DFT results

Task: estimate the r2SCAN+rVV10 result for Bi_Ti in W2TiMoTe8 in Pmm2 (1 in 4).
Answer: density of states within about 0.4 eV of the Fermi energy 0.366 states/eV per atom

Task: estimate the r²SCAN result for Ag2Co6CuIrAl6 in I4mm.
Answer: density of states within about 0.4 eV of the Fermi energy 0.411 states/eV per atom, spin polarization near the Fermi level -25.14 % and maximum local spin moment 1.938 Bohr magnetons

Task: estimate the LDA result for vanadium incorporated on the cobalt sublattice in B2 CoFe in Pm-3m (1 in 16) (remark: doubtful).
Answer: density of states within about 0.4 eV of the Fermi energy 1.123 states/eV per atom, spin polarization near the Fermi level -61.33 %, net spin magnetisation per cell 63.75 Bohr magnetons and maximum local spin moment 2.508 Bohr magnetons

Task: estimate the HSE12s result for La5Pd2Au in I4/mcm.
Answer: density of states within about 0.4 eV of the Fermi energy 0.946 states/eV per atom

Task: estimate the r²SCAN result for neutral Au_Ag in Au2AgTe4 in C2/c (28-atom cell).
Answer: density of states within about 0.4 eV of the Fermi energy 0.364 states/eV per atom

Task: estimate the HISS result for neutral H_i in Ta2NbWS8 in P-6m2 (36-atom cell).
Answer: density of states within about 0.4 eV of the Fermi energy 0.356 states/eV per atom

Task: estimate the PBEsol result for VSn2PtS7Te in Cm.
Answer: density of states within about 0.4 eV of the Fermi energy 0.432 states/eV per atom, spin polarization near the Fermi level 41.20 %, maximum local spin moment 1.169 Bohr magnetons and mixing enthalpy with respect to R3m Sn3PtS7Te and R3m V3PtS7Te 52.72 meV/atom

Task: estimate the r2SCAN+D3(BJ)-ATM+SOC result for In_Au in Hf2AuN in P63/mmc (1 in 8).
Answer: density of states within about 0.4 eV of the Fermi energy 0.354 states/eV per atom

Task: estimate the HSE06 result for a neutral Ge-on-Pd antisite in CaCoPdGe2 in I-4m2 (25-atom cell).
Answer: density of states within about 0.4 eV of the Fermi energy 0.311 states/eV per atom, spin polarization near the Fermi level 1.40 %, net spin magnetisation per cell 8.769 Bohr magnetons and maximum local spin moment 1.853 Bohr magnetons

Q: What does PBEsol give for Al substituting for Ni in CoNi2Sn4 in R-3m (12.5% Al)?
A: The density of states within about 0.4 eV of the Fermi energy is 0.533 states/eV per atom.

Task: estimate the SOGGA result for PtAgF4 in Fmmm.
Answer: density of states within about 0.4 eV of the Fermi energy 1.021 states/eV per atom

Task: estimate the vdW-DF2 result for neutral B_i in Mg4Au3Bi in R-3m (32-atom cell).
Answer: density of states within about 0.4 eV of the Fermi energy 0.289 states/eV per atom